- N_O with added H near the a-SiO2/a-InGaZnO4 interface, 3.0 Å into the a-InGaZnO4 from interface 1: DFT-HSE06 (remark: one site in one model; includes a wider rearrangement of the stack; an unsure charge correction; its depth differs with its charge; the passivant doesn't stay bonded at the defect; not checked against measurements) binding energy (positive if bound) relative to a free H atom (charge +3 before and after) 2.76 eV
- amorphous In-Zn-O with In:Zn = 5:1, O atom (of those within 4 Å) whose 1s level changes most at an O vacancy (charge +2): LAK ΔSCF on r2SCAN geometries (remark: not checked against measurements; a learned potential made the glass; some sites aren't minima in HSE06; some sites include a lasting rearrangement of the glass) scatter (1σ) of the core-level O 1s binding-energy shift (over 34 sites) 0.38 eV
- the reaction CHCHCH* → C2H2* + CH* on Si/Ti-terminated C54-TiSi2(131) (axes a < b < c): RPBE//rev-vdW-DF2 (remark: a much lower path may exist) activation barrier from the adsorbed reactant 1.25 eV
- Mo(110) (clean), band of the bend of CH bonded to two C and two Mo (mixed with the C-C stretch of CH bonded to two C and two Mo; the 3rd highest in wavenumber of 7 such; 2 modes per cell) at the reacting site before the step C5H5* + H* → CpH (earlier: CpH dissociates at a bond to H), A_cell = 1.1 nm²: r2SCAN+rVV10 (remark: such values missed their lab check in r2SCAN+rVV10) harmonic wavenumber (intensity-weighted mean) 1231 cm-1, harmonic wavenumber with D in place of H 1070 cm-1
- silicon (100) surface in the 2×1 reconstruction with one hydrogen atom bonded to each dimer atom, adsorbed product of the step Si-H* + V(NMe2)4 → Si-V(NMe2)3* + HNMe2, coverage = 0.85/nm2: r2SCAN on r2SCAN+rVV10 geometries (remark: the product may have lower forms) shift of the vacuum level by the adsorbate (relative to the adsorbate-free surface) -0.91 eV
- cubic yttrium oxide, Hf-Al pair (HfY–AlY), energetically preferred configuration in each charge state: DD-r2SCAN (remark: not checked against measurements) lowest principal value of the elastic dipole (positive if it expands the crystal) (charge +1, Fermi level at the valence band top) -26.3 eV, middle principal value of the elastic dipole (positive if it expands the crystal) (charge +1, Fermi level at the valence band top) -13.3 eV, highest principal value of the elastic dipole (positive if it expands the crystal) (charge +1, Fermi level at the valence band top) -9.0 eV
- diamond-cubic germanium (space group Fd-3m, cubic), Bi-As pair (BiGe–AsGe), N↑ − N↓ equivalent to 1 μB at q = +1 and 0 μB at q = 0: DD-r2SCAN (remark: one charge is never the lowest (negative U); it has rearranged away from the named sites; from an extrapolated curve; such values missed their lab check) relaxation energy (charge +1, from the geometry of charge 0) 0.59 eV, relaxation energy (charge 0, from the geometry of charge +1) 0.56 eV
- loss of one H atom from adsorbed AlH(CH3) to the surface, forming Al(CH3)* and H*, on Al-terminated NiAl(100): RPBE//rev-vdW-DF2 activation barrier from the adsorbed reactant 0.35 eV
- a 4-atom Pd cluster on monolayer 1T-SnS2, unreacted with the surface: HSE06+D3(BJ)//r2SCAN+rVV10 (remark: the same calculation in r2SCAN+rVV10 missed its lab check; rests on an intact structure that is metastable against reacting with the surface; the flat form isn't level) energy of the heaped or upright form less the flat-lying form 1.46 eV
- t-phase HfO2 (space group P42/nmc) with 3.12 cation% Mg and 3.12 cation% Mo, fully relaxed Hf30MgMoO64 supercell, one special quasi-random structure: r2SCAN+rVV10 effective coordination number of Mg 5.6, mean bond length of Mg 2.127 Å, effective coordination number of Hf 6.6, mean bond length of Hf 2.133 Å, effective coordination number of Mo 4.0, mean bond length of Mo 1.800 Å
- amorphous In-Ga-O with In:Ga = 3:1, O atom (bonded to 3 In; 2.92 Å from the defect) at an O vacancy holding one H (charge +1; as H on metal; the missing O was bonded to 3 In and 1 Ga; nearest metals In at 2.0 Å, In at 2.4 Å, Ga at 2.5 Å, In at 2.6 Å and In at 2.8 Å): DFT-r2SCAN (remark: such values missed their lab check; a learned potential made the glass; includes a lasting rearrangement of the glass) quadrupole coupling C_Q of ¹⁷O 3.43 MHz, field-gradient asymmetry η 0.47
- SiC (silicon carbide) (space group F-43m, cubic), B on Si's site at the C core of the 30° Shockley partial, Burgers vector 1/6⟨112⟩, line along ⟨110⟩, glide plane (111), core structure: glide set, with its core atoms paired along the line, one defect per 12.3 Å of line: DFT-r2SCAN (remark: this method missed its lab check in Si) binding energy to the dislocation (positive if they attract, Fermi level 0.49 eV above the valence band) 0.37 eV, binding energy to the dislocation (positive if they attract, Fermi level 1.72 eV above the valence band) 0.36 eV
- initially clean Ag(111) after adsorption of 4.6 N atoms per nm², A = 0.86 nm² per surface cell: r2SCAN+rVV10 (remark: a rebuilt layer, which a real surface needn't reach) mean Bader charge (added N bonded to 4 Ag) -0.98 e, mean N-Ag bond length (added N bonded to 4 Ag) 2.116 Å
- a-In–Ga–Zn–O with cation ratio In:Ga:Zn = 3:1:1, O atom (bonded to 2 In and 2 Ga; to 2 In and 1 Ga without the defect; 3.16 Å from the defect) at interstitial H (charge +1; as a hydroxyl; nearest metals Zn at 2.3 Å, In at 2.6 Å, In at 2.6 Å, In at 2.6 Å and In at 3.0 Å): LAK on r2SCAN geometries (remark: such values missed their lab check; a learned potential made the glass; the structure isn't a minimum in HSE06; includes a lasting rearrangement of the glass) quadrupole coupling C_Q of ¹⁷O 4.00 MHz
- gas-phase reaction Ta(CH3O)2Cl3 + CH3OH → Ta(CH3O)3Cl2 + HCl: ωB97M-V//ωB97X-D3(BJ) (remark: this method missed its lab check on transition metals' reaction enthalpies) reaction enthalpy at 298 K -12.1 kJ/mol, Gibbs energy of reaction at 100 °C and 1 bar -5.7 kJ/mol, Gibbs energy of reaction at 200 °C and 1 bar -3.7 kJ/mol, Gibbs energy of reaction at 300 °C and 1 bar -1.8 kJ/mol, Gibbs energy of reaction at 400 °C and 1 bar 0.0 kJ/mol
- •N≡Ga3 dangling bond with an added F, near the interface of SiO2 on polar-face GaN, interface 2 (SiO2 on N-polar GaN(000-1)), 1.0 Å into the GaN: DFT-HSE06 (remark: one site in one model; the passivant doesn't stay bonded at the defect; the defect moves or rebonds away from this site) net spin moment (charge state -1) 1 μB, length of the F atom's shortest bond, to Si (charge state -1) 1.831 Å, intrinsic atomic orbital (IAO) charge of the F atom (charge state -1) -0.51 e, largest Hirshfeld spin of one atom, on N (charge state -1) 0.76 μB
- wurtzite gallium nitride (space group P6_3mc, hexagonal), Be-Fe pair (Be_i–Fe_Ga), charge +1, spin 2, about Cs symmetry, nucleus: Ga with 4 N at 1.94 to 1.95 Å, 2.9 Å from the atom with the most spin: DD-PBE0 on HSE06 geometries quadrupole coupling eQVzz/h of ⁶⁹Ga -4.86 MHz, net spin on the atom (in its Voronoi cell) 0.010 electrons
- monoclinic hafnium oxide (space group P2_1/c, monoclinic), substitutional Mg impurity at the Hf site (MgHf), 1×10²⁰ defects per cm³ in the +1 charge state, 1 unpaired spin each, without phonon-carrier scattering, isotropic average: HSE06 (partly with r2SCAN force constants) + T-matrix and Boltzmann transport (remark: the same calculation in r2SCAN missed its lab check on dopants that give free carriers; leaves out scattering by the defect's spin or reorientation; the host's anharmonic force constants fit less well than usual) lattice thermal conductivity at 300 K (with only the defect's mass change) 12.2 W/(m K)
- H3O⁺-mediated hydrolysis of the Si–O bond of the SiO_xN_y model cluster Si(NHSiH3)2(OH)-OSiH3 in water, 3 additional explicit H₂O, etchant at 1 mol L⁻¹, alternative pathway (associative) rather than the lowest found: ωB97M-V/C-PCM//B3LYP-D4 (remark: this method missed its lab check; rough, as a constrained structure stands in for a saddle) Gibbs energy barrier at 25 °C (largest rise from the reactants or any minimum reached first) 65.1 kJ/mol
- gas-phase formation of SiClF3 and SiCl3F from SiF4 and SiCl4 via ligand exchange: ωB97X-D3(BJ) Si-Cl distance (new bond in the first product) 2.00 Å, Si-Cl Mayer bond order (new bond in the first product) 1.28, Hirshfeld charge on the Si in the first product 0.59 e, Si-F distance (new bond in the second product) 1.58 Å, Si-F Mayer bond order (new bond in the second product) 1.18, Hirshfeld charge on the Si in the second product 0.42 e
- sinoite (disilicon dinitride oxide), substitutional Ni impurity at the Si site (NiSi), N↑ − N↓ equivalent to 3 μB at q = -1 and 2 μB at q = -2: r2SCAN + one-dimensional multiphonon theory with HSE06 coupling (remark: from an extrapolated curve; other routes probably dominate; such values missed their lab check badly, and real capture can be far faster) direct multiphonon capture cross-section at 300 K (hole capture at charge -2) 5.2e-23 cm²
- amorphous In-Ga-Zn oxide (In:Ga:Zn = 1:3:6), Ga atom (bonded to 4 O; 2.92 Å from the defect) at an O vacancy holding one H (charge -1; as H on metal; the missing O was bonded to 1 Ga and 2 Zn; nearest metals Ga at 1.8 Å, Zn at 1.9 Å, Zn at 2.5 Å, Ga at 2.9 Å and Zn at 3.4 Å): LAK on r2SCAN geometries (remark: such values missed their lab check; a learned potential made the glass; it may ionize in a larger cell; metals trap two of the electrons, and in HSE06 such forms are almost never as stable as charge +1) quadrupole coupling C_Q of ⁷¹Ga 10.5 MHz
- argutite (germanium dioxide), Al-Al pair (AlGe–AlGe), charge 0, spin 1, about Cs symmetry, nucleus: O with 2 Ge at 1.88 Å and 1 Al at 1.89 Å, 2.65 Å from the atom with the most spin, mean of 2 alike: DD-PBE0 on HSE06 geometries isotropic ¹⁷O hyperfine coupling a -4.10 MHz, axial ¹⁷O hyperfine coupling b (A∥ = a + 2b) -3.35 MHz, quadrupole coupling eQVzz/h of ¹⁷O 6.68 MHz, net spin on the atom (in its Voronoi cell) 0.048 electrons
- bare β-Si3N4(10-10), intact adsorbed O3, coverage 0.76 per nm²: r2SCAN on r2SCAN+rVV10 geometries (remark: a bond of the surface opens) shift of the vacuum level by the adsorbate (relative to the adsorbate-free surface) 0.25 eV
- TiC (titanium carbide) (space group Fm-3m, cubic), Ta_i migration: PBEsol on r2SCAN geometries (remark: not checked against measurements; a lower path may be missing) migration barrier (in all three dimensions) 3.45 eV, solution energy at the highest saddle (against bulk Ta) 11.17 eV, migration barrier as a true interstitial, never resting on a host atom's site 0.55 eV
- tetragonal (P42/nmc) Hf0.5Zr0.5O2 with La on 6.25% of the cation sites and H on 3.12% of the anion sites, stress-free, one quasi-random Hf15Zr15La2O62H2 cell: DFT-r2SCAN (remark: the same calculation in r2SCAN+rVV10 missed its lab check) energy relative to the polar Pca21 phase 46.6 meV per formula unit
- C (carbon) (space group Fd-3m, cubic), Sn-O pair (SnC–OC), charge -1, spin 1/2, about C1 symmetry, nucleus: C with 4 C at 1.48 to 1.56 Å, 1.48 Å from the atom with the most spin: DFT-HSE06 principal ¹³C hyperfine value (smallest in size) -20.9 MHz, principal ¹³C hyperfine value (middle in size) -25.4 MHz, principal ¹³C hyperfine value (largest in size) -26.8 MHz, core-polarization part of the isotropic ¹³C hyperfine coupling 2.45 MHz
- a bilayer of PtSSe (S-Pt-Se from the bottom) on HfS2 in AbC CbA stacking, sites lettered from the bottom, anions in capitals, strained to a common lattice: optB86b-vdW (remark: not checked against measurements; sensitive to the choice of valence shells) energy relative to AbC AcB stacking 79.26 meV per unit cell, interlayer spacing between the facing atomic planes 3.527 Å
- bare MgO(100), ordered monolayer of the sulfonic acid C6H6O3S (R-SO3H → RSO3* + H*, R = phenyl, H* on a surface anion), 3.79 molecules per nm², 2 per cell: rev-vdW-DF2 (remark: this kind of calculation missed its lab check) monolayer thickness (from the uncoated surface's top atom to the molecules', not counting H) 7.1 Å
- gas-phase dissociative ionization e⁻ + Co(C2Me2)(CO)2(NO) → Co(CO)2(NO) + MeC≡CMe⁺ + 2 e⁻, C2Me2: 2-butyne: PBE0-D3(BJ)//ωB97X-D3(BJ) (remark: not checked against measurements) thermochemical threshold energy at 0 K 10.05 eV
- reaction Ir(MeCp)(cod)* → Ir(cyclo[C(CH2)CHCHCHCH])(cod)* + H* on Ir(111) precovered with 5.6 NH per nm², 1.61 nm² cell, cod: 1,5-cyclooctadiene: RPBE//rev-vdW-DF2 (remark: the layer has a lower arrangement that the search missed; the barrier may be too high, as the path starts above the reactants' lowest state; the search may have missed a lower arrangement of the layer; any barrier to entering the layer is left out) energy of the transition state relative to the gas-phase reactant 1.76 eV
- third transition state in the aqueous oxidation of the Ge-Si bond of Ge(SiH3)2(OH)-SiH3 (a cluster model of SiGe) by H2O2 with HCl, 3 further explicit waters, etchant at 1 mol/L, its parts already together, multistep oxidation; at this point: Ge-O forms, O-O breaks and 2 H transfers: B3LYP-D4/C-PCM Ge-Si distance (bond to the leaving group) 3.052 Å, magnitude of the imaginary frequency 227 cm-1, Ge-O distance (forming bond) 2.595 Å, angle between the forming bond and the bond to the leaving group 34 degrees